NbTiSnS6 (space group P3m1, no. 156) by DFT-HSE06 => computed band-gap energy 0.0 eV